Calculated properties

Within PBE+D3(BJ), ordered W0.5Mo0.5Se2 (Pmmn) (+1% strain along [010], no Poisson relaxation) is found to have a lowest optical phonon at the zone centre (negative if imaginary) of 25.91 cm⁻¹.

Within PET-MAD-S 1.6 (machine-learned potential), KBiO2 (R-3m) (at 5 GPa) is found to have a lowest optical phonon at the zone centre (negative if imaginary) of 25.20 cm⁻¹.

ScNi2 (Fd-3m) was studied in PBE, where its lowest optical phonon at the zone centre (negative if imaginary) equals 106.1 cm⁻¹.

Within SevenNet-0 (machine-learned potential), Cu3Al3InSc2O12 (Cm) is found to have a lowest optical phonon at the zone centre (negative if imaginary) of 53.56 cm⁻¹.

AlLaPAs (P3m1) (keeping the InAlPAs lattice) was studied in MACE-MPA-0 (machine-learned potential), where its lowest optical phonon at the zone centre (negative if imaginary) equals -58.81 cm⁻¹.

the scandium tungsten carbide ScWC2 (P6_3/mmc) was studied in PET-OMat-S (machine-learned potential), where its lowest optical phonon at the zone centre (negative if imaginary) equals 92.08 cm⁻¹.

Within MACE-MPA-0 (machine-learned potential), ordered Sn0.5Si0.5O2 (P-3m1) is found to have a lowest optical phonon at the zone centre (negative if imaginary) of -233.4 cm⁻¹.

Within PET-OMAD-S+D3(BJ) (machine-learned potential), ordered In0.5Ga0.5P0.5Sb0.5 (P3m1) (pressure: 6 GPa) is found to have a lowest optical phonon at the zone centre (negative if imaginary) of 25.11 cm⁻¹.

Within PET-OMAD-S (machine-learned potential), CdZn4S5 (I-4m2) is found to have a lowest optical phonon at the zone centre (negative if imaginary) of 51.68 cm⁻¹.

Within PET-MAD-S 1.6 (machine-learned potential), argutite (germanium(IV) oxide) is found to have a lowest optical phonon at the zone centre (negative if imaginary) of 169.8 cm⁻¹.

Within PBEsol, the lanthanum scandium aluminum oxide LaScAl2O6 (Fm-3m) is found to have a lowest optical phonon at the zone centre (negative if imaginary) of -314.1 cm⁻¹.

In the lab, LaAlO3 (phase not stated) shows an electronic permittivity of 4 and a refractive index of 4.98 (at 299792 nm, at 1 THz). lanthanum aluminium oxide (LaAlO3) (I4/mcm) was studied in PBE, where its lowest optical phonon at the zone centre (negative if imaginary) equals -52.64 cm⁻¹, its mean electronic relative permittivity equals 4.716 and its long-wavelength refractive index (mean over directions) equals 2.172.

ZrTi3O8 (Cmmm) (+4.5% shear strain between [100] and [010]) was studied in rigid-ion Morse (force field), where its lowest optical phonon at the zone centre (negative if imaginary) equals 203.0 cm⁻¹.

Within r2SCAN, gray antimony (Sb) ((0001) in-plane biaxial strain of +2.25%) is found to have a lowest optical phonon at the zone centre (negative if imaginary) of 93.94 cm⁻¹.

ordered Rb0.5K0.5CaF3 (Fm-3m) was studied in PBE, where its lowest optical phonon at the zone centre (negative if imaginary) equals -77.24 cm⁻¹, its mean electronic relative permittivity equals 2.074, its long-wavelength refractive index (mean over directions) equals 1.440 and its birefringence (extraordinary less ordinary index) equals 0.000.

Sc3Y2N5 (C2/m) was studied in MACE-MPA-0 (machine-learned potential), where its lowest optical phonon at the zone centre (negative if imaginary) equals 149.9 cm⁻¹.